* MoNiAu2 in P4mm, (110) face, film thickness 5.8 Å: r²SCAN surface energy 1.76 J/m2
* Pd4As in P-421c, (001) face, film thickness 11.3 Å: HSEsol (remark: doubtful: it includes the strain energy of another functional's geometry) surface energy 1.72 J/m2
* SrZnSn2 in P21/m, (010) face, film thickness 4.5 Å: HSE (remark: doubtful: it includes the strain energy of another functional's geometry) surface energy 0.61 J/m2
* Ba2SnBi2 in Cmc21, (100) surface, 9.4 Å film: r²SCAN surface energy 0.49 J/m2